Simulation summary

r²SCAN+rVV10 gives Y2GeSe (R-3m, rhombohedral) a bulk modulus of 72 GPa.

r²SCAN+rVV10 predicts that InSbTe3 (R3m) has a bulk modulus of 30 GPa.

DFT-r2SCAN gives YCu3Zn2 (Cmmm, orthorhombic) a bulk modulus of 111 GPa.

DFT-r2SCAN gives LaAgGa6 (P4/mmm, tetragonal) a bulk modulus of 77 GPa.

r²SCAN+U predicts that GaV3O8 (Cm) has a bulk modulus of 149 GPa.

DFT-r2SCAN predicts that MgZr2Rh (P4mm) has a bulk modulus of 97 GPa.

DFT-r2SCAN gives Sc3MgO (Pm-3m, cubic) a bulk modulus of 90 GPa.

r²SCAN+U gives Sr5Fe4WO15 (C2/m, monoclinic) a bulk modulus of 162 GPa.

DFT-r2SCAN gives Rh2PdPt3 (P4/mmm, tetragonal) a bulk modulus of 246 GPa.

DFT-r2SCAN predicts that La2CuSn6 (Amm2, orthorhombic) has a bulk modulus of 62 GPa.

DFT-r2SCAN predicts that Cr4GeS8 (F-43m, cubic) has a bulk modulus of 63 GPa.

r²SCAN+rVV10 predicts that BaGa2Te4 (P4/nbm, tetragonal) has a bulk modulus of 26 GPa.